DFT results

PW91 gives the (0001) surface of hcp elemental lead (P6₃/mmc) (11.7 Å film) a density of states within about 0.2 eV of the Fermi level of 0.524 states/eV per atom. DFT-PBEsol predicts that the (010) surface of PtNiGe2 (P21/m) (3.6 Å film) has a density of states within about 0.2 eV of the Fermi level of 0.504 states/eV per atom. DFT-PBEsol predicts that the (1 1 0) surface of alpha-tungsten silicide (4.5 Å film) has a density of states within about 0.2 eV of the Fermi level of 0.683 states/eV per atom. DFT (LDA) gives a sheet of MoVS₄ (Pmmn) (1 layer) a density of states within about 0.2 eV of the Fermi level of 0.547 states/eV per atom.